{"compound": "(110)-oriented tetragonal HfZr₄Ag surface", "space_group": "P4/mmm, no. 123", "system": "6.6-Å-thick slab", "method": "r2SCAN meta-GGA", "density of states within about 0.2 eV of the Fermi level [states/eV per atom]": 1.449}
{"compound": "(112̄0)-oriented trigonal MoRhCo₂ surface", "space_group": "P3m1, no. 156", "system": "6.6-Å-thick slab", "method": "DFT (PBEsol)", "surface energy [J/m2]": 2.75}
{"compound": "trigonal Pt₂PTe₃", "space_group": "P3̄m1, no. 164", "method": "r2SCAN-L", "remark": "doubtful: it includes the strain energy of another functional's geometry", "energy of formation [eV/atom]": -0.28}
{"compound": "(100)-oriented tetragonal Fe₂PdNi surface", "space_group": "I4/mmm, no. 139", "system": "5.4-Å-thick slab", "method": "r2SCAN meta-GGA", "net moment [μB/atom]": 1.85}
{"compound": "(101)-oriented tetragonal CrRu₅Si₄ surface", "space_group": "P4/mmm, no. 123", "system": "8.5-Å-thick slab", "method": "DFT (PBEsol)", "remark": "not the ground state; doubtful", "spin polarisation near the Fermi level [%]": 10.56}
{"compound": "monoclinic SrYAuSe₂S", "space_group": "Pm, no. 6", "method": "PET-OMAD-S (machine-learned potential)", "bulk modulus [GPa]": 50}
{"compound": "1T-PdS2", "space_group": "P-3m1", "method": "DFT-LDA", "density of states within about 0.4 eV of the Fermi level [states/eV per atom]": 0.336}
{"compound": "tetragonal Ti₃In", "space_group": "I4/mmm, no. 139", "method": "DFT (PBEsol)", "energy of formation [eV/atom]": -0.17}
{"compound": "ZrTi2In5", "space_group": "I4/mmm", "system": "(100) surface, 8.5 Å film", "method": "DFT (PBEsol)", "work function [eV]": 4.24}
{"compound": "(101)-oriented tetragonal Co₂Fe surface", "space_group": "I4/mcm, no. 140", "system": "8.6-Å-thick slab", "method": "DFT (PBEsol)", "theoretical band gap [eV]": 0.00}
{"compound": "orthorhombic Ti₂Rh", "space_group": "Cmcm, no. 63", "system": "neutral Ti monovacancy (VTi) (next to 6 Rh and 8 Ti), 36-atom supercell", "method": "r2SCAN meta-GGA", "density of states within about 0.4 eV of the Fermi level [states/eV per atom]": 0.846}
{"compound": "rhombohedral InAl₃P₃Sb", "space_group": "R3m, no. 160", "method": "DFT (PBEsol)", "lowest optical phonon at the zone centre (negative if imaginary) [cm⁻¹]": 44.79}